Computed values

* La6Sb3Se2S (C2/m): r²SCAN shortest center-to-vertex distance in the La coordination polyhedron 3.089 Å, longest La bond length in the first coordination shell 3.219 Å
* La3NOS2 (C2/m): r²SCAN shortest center-to-vertex distance in the La coordination polyhedron 2.261 Å, longest La bond length in the first coordination shell 2.484 Å
* Ba2LaNbO6 (C2/m): HSE06 shortest center-to-vertex distance in the La coordination polyhedron 2.381 Å, longest La bond length in the first coordination shell 2.391 Å
* K2LaYO4 (P2/m): r²SCAN shortest center-to-vertex distance in the La coordination polyhedron 2.427 Å, longest La bond length in the first coordination shell 2.446 Å
* LaSbS2F2 (Pmn21), +2.25% biaxial strain in the (001) plane: r²SCAN (remark: doubtful: two programs disagree under PBEsol) shortest center-to-vertex distance in the La coordination polyhedron 2.378 Å